Computed values

Crystal & Symmetry & Functional & Result \\
\hline
AgCl$_{2}$Li & Pmn2$_{1}$ & DFT (r2SCAN) & ε$_{∞}$ 2.96; minimum optical phonon frequency at q = 0 19 cm^-1; frequency of the highest optical mode at the Γ point (LO–TO splitting included) 399 cm^-1; mean polar phonon frequency 81 cm^-1 \\
Mg3CuAl3Si2 & P-62m & DFT (r2SCAN) & net magnetic moment μ 0.0 μB per atom \\
Cd$_{2}$LaPt$_{2}$ & I4/mmm & DFT (r2SCAN) & mean atomic volume 22 Å³/atom \\
AgGaHgSe$_{3}$ & C222$_{1}$ & r²SCAN+rVV10 & electron band mass 0.14 m₀ \\